At the DFT-r2SCAN level, a Br substitutional on S (Br_S) (4-fold site) in lacunar spinel V₄AlS₈ (space group #216) (1 out of 16) shows a D(E) averaged from about 0.4 eV below to about 0.4 eV above EF of 0.296 states/eV per atom, a spin polarization near EF of 38.65 %, a M_tot per cell of 11.01 μB and a highest spin magnetic moment among all atomic sites of 1.713 μB.